DFT results

HISS predicts that the (010) surface plane of Cs₂Sb in Pnma (t_film = 9.5 Å) (remark: doubtful: the gap is so narrow that the bands may be crossed or inverted) has a theoretical band gap of 0.13 eV. r2SCAN-L gives Ca₂Pt₂Ge in Fdd2 a density of states within about 0.4 eV of the Fermi level of 0.393 states/eV per atom.